Si, tin substitutional adjacent to the hydrogen interstitial (Sn_{Si}–H_{i}), charge +1, Cs symmetry, local vibrational mode: the highest of 2, mainly a stretch of Si-H by r2SCAN (remark: rough, as the stretch pulls hard on its neighbours) → deuterium isotopic shift Δν in the harmonic approximation (D substituted for the defect H) -619.8 cm⁻¹, harmonic H/D frequency ratio with the defect's H replaced by D 1.403
alpha-Al2O3, zirconium incorporated on the aluminum sublattice adjacent to the hydrogen interstitial (Zr_{Al}–H_{i}), charge 0, C3 symmetry, local vibrational mode: the 2nd highest of 2, 2-fold degenerate by r2SCAN → deuterium isotopic shift Δν in the harmonic approximation (D substituted for the defect H) -317.0 cm⁻¹, harmonic H/D frequency ratio with the defect's H replaced by D 1.356
monoclinic HfO2 (P2_1/c), nitrogen interstitial adjacent to the nitrogen interstitial (N_{i}–N_{i}), charge +2, at a 3-fold site of O, C1 symmetry, local vibrational mode: the highest of 4, shared by the defect's N and N by r2SCAN (remark: its lab check passed, but had no case like this) → harmonic wavenumber shift Δν for double ¹⁵N-for-¹⁴N substitution of the defect's two nitrogen atoms -56.3 cm⁻¹
zircon-type ZrSiO4, fluorine incorporated on the oxygen sublattice adjacent to the hydrogen interstitial (F_{O}–H_{i}), charge -1, C1 symmetry, local vibrational mode: the 2nd highest of 4, a bend or wag of H across its bond to Si by r2SCAN (remark: a nearby empty level may soften the modes too much) → harmonic wavenumber shift Δν for ¹⁸O-for-¹⁶O substitution at a neighboring oxygen atom -1.5 cm⁻¹
ZnGaInO4 (P2/m), lithium incorporated on the zinc sublattice adjacent to silicon incorporated on the gallium sublattice (Li_{Zn}–Si_{Ga}), Ga and Zn ordered in rows, charge 0, C1 symmetry, local vibrational mode: the 3rd highest of 4, mostly of atoms other than the defect's Si by r2SCAN (remark: its lab check passed, but had no case like this) → ²⁸Si→³⁰Si isotope shift of the harmonic frequency for the defect's Si atom -1.7 cm⁻¹
4H-SiC (P6_3mc), carbon-on-silicon antisite adjacent to a silicon-on-carbon antisite (C_{Si}–Si_{C}), 4H polytype, charge 0, Cs symmetry, local vibrational mode: the 4th highest of 4, mainly a stretch of C-C, in a phonon gap by r2SCAN (remark: its lab check passed, but had no case like this) → ¹²C→¹³C isotope shift of the harmonic frequency for the defect's C atom -2.8 cm⁻¹, ¹²C→¹³C isotope shift of the harmonic frequency for one C atom 1.67 Å from the defect's C -16.4 cm⁻¹
β-Si3N4 (P63/m), C on Si's site next to P on Si's site, charge +1, Cs symmetry, local vibrational mode: the highest of 5, mainly a stretch of N-C by r2SCAN → ¹²C→¹³C isotope shift of the harmonic frequency for the defect's C atom -19.6 cm⁻¹
bixbyite In2O3 (Ia-3), C on O's site next to Ge on In's site, charge +3, C1 symmetry, local vibrational mode: the 4th highest of 4 by r2SCAN (remark: its lab check passed, but had no case like this) → ¹²C→¹³C isotope shift of the harmonic frequency for the defect's C atom -12.6 cm⁻¹
GaN, nitrogen self-interstitial (N_{i}), charge +2, C1 but nearly Cs symmetry, local vibrational mode: the 3rd highest of 3, an asymmetric Ga-N-Ga stretch, in a phonon gap by r2SCAN (remark: its lab check passed, but had no case like this) → harmonic ¹⁴N → ¹⁵N isotope shift for the defect N atom -8.8 cm⁻¹
diamond-cubic Ge (Fd-3m), N on Ge's site next to P on Ge's site, at the measured lattice, charge 0, C3v symmetry, local vibrational mode: the highest of 3, 2-fold degenerate by r2SCAN → harmonic ¹⁴N → ¹⁵N isotope shift for the defect N atom -18.0 cm⁻¹
cubic diamond (C), beryllium substitutional adjacent to the hydrogen interstitial (Be_{C}–H_{i}), charge -1, Cs symmetry, local vibrational mode: the 2nd highest of 3 by r2SCAN → deuterium isotopic shift Δν in the harmonic approximation (D substituted for the defect H) -457.4 cm⁻¹, harmonic H/D frequency ratio with the defect's H replaced by D 1.281, change in harmonic vibrational frequency when carbon-13 replaces one carbon-12 atom 1.12 Å from the defect's hydrogen -10.6 cm⁻¹
2H-WSe2, hydrogen interstitial adjacent to the hydrogen interstitial (H_{i}–H_{i}), 2H polytype, at the measured lattice, charge 0, Ci but nearly C2h symmetry, local vibrational mode: the 3rd highest of 5, mainly a rattling of the whole H2 molecule by r2SCAN → Δω_harm (H → D at both defect H atoms) -178.5 cm⁻¹, harmonic H/D frequency ratio with both H atoms of the defect replaced by D 1.391
rhombohedral AlLaO3, nitrogen incorporated on the oxygen sublattice adjacent to a missing lanthanum atom (N_{O}–v_{La}), charge +2, C1 symmetry, local vibrational mode: the 2nd highest of 3 found about its light atoms, an asymmetric O-N-O stretch by r2SCAN (remark: its lab check passed, but had no case like this; the structure may be metastable in r2SCAN; further local modes may be missing) → harmonic ¹⁴N → ¹⁵N isotope shift for the defect N atom -22.5 cm⁻¹
monoclinic ZrO2 (P2_1/c), chlorine incorporated on the oxygen sublattice adjacent to the hydrogen interstitial (Cl_{O}–H_{i}), charge +2, at a 3-fold site of O, C1 symmetry, local vibrational mode: the highest of 2, mainly a stretch of O-H by r2SCAN → deuterium isotopic shift Δν in the harmonic approximation (D substituted for the defect H) -973.7 cm⁻¹, harmonic H/D frequency ratio with the defect's H replaced by D 1.376, change in harmonic vibrational frequency on ¹⁸O labelling of one ¹⁶O lying 0.97 Å from the H of the defect -11.0 cm⁻¹
ZrHfO4 (Pc), carbon incorporated on the oxygen sublattice adjacent to the hydrogen interstitial (C_{O}–H_{i}), polar orthorhombic phase, Hf and Zr in alternate (001) planes, charge +3, at a 3-fold site of O, C1 symmetry, local vibrational mode: the 3rd highest of 5, a bend or wag of H across its bond to C by r2SCAN (remark: the structure may be metastable in r2SCAN) → deuterium isotopic shift Δν in the harmonic approximation (D substituted for the defect H) -229.7 cm⁻¹, harmonic H/D frequency ratio with the defect's H replaced by D 1.236, ¹²C→¹³C isotope shift of the harmonic frequency for the defect's C atom -8.5 cm⁻¹
beta-Ga2O3 (C2/m), C on O's site next to interstitial H, charge +1, at a 3-fold site of O, C1 symmetry, local vibrational mode: the highest of 4, mainly a stretch of O-H by r2SCAN (remark: rough, as the stretch pulls hard on its neighbours) → deuterium isotopic shift Δν in the harmonic approximation (D substituted for the defect H) -620.4 cm⁻¹, harmonic H/D frequency ratio with the defect's H replaced by D 1.361, change in harmonic vibrational frequency on ¹⁸O labelling of one ¹⁶O lying 1.04 Å from the H of the defect -9.3 cm⁻¹
alpha-quartz SiO2 (P3_221), fluorine incorporated on the oxygen sublattice adjacent to a missing oxygen atom (F_{O}–v_{O}), charge 0, C1 symmetry, local vibrational mode: the only one, mainly a stretch of Si-F, in a phonon gap by r2SCAN (remark: its lab check passed, but had no case like this; may lie within the host's longitudinal optical band) → ²⁸Si→³⁰Si isotope shift of the harmonic frequency for one Si atom 1.59 Å from the defect's F -13.4 cm⁻¹
cuprite Cu2O, sodium incorporated on the copper sublattice adjacent to the hydrogen interstitial (Na_{Cu}–H_{i}), charge 0, C1 but nearly Cs symmetry, local vibrational mode: the highest of 3 by r2SCAN → deuterium isotopic shift Δν in the harmonic approximation (D substituted for the defect H) -329.7 cm⁻¹, harmonic H/D frequency ratio with the defect's H replaced by D 1.393
Si2N2O (Cmc21), N on O's site next to N on O's site, charge +2, C1 but nearly Cs symmetry, local vibrational mode: the highest of 2, mainly a stretch of N-N by r2SCAN (remark: its lab check passed, but had no case like this) → harmonic wavenumber shift Δν for double ¹⁵N-for-¹⁴N substitution of the defect's two nitrogen atoms -46.5 cm⁻¹
cubic Y2O3 (Ia-3), Al on Y's site next to interstitial H, charge +1, C1 symmetry, local vibrational mode: the 2nd highest of 6, a bend or wag of H across its bond to O by r2SCAN (remark: the structure may be metastable in r2SCAN) → deuterium isotopic shift Δν in the harmonic approximation (D substituted for the defect H) -273.2 cm⁻¹, harmonic H/D frequency ratio with the defect's H replaced by D 1.369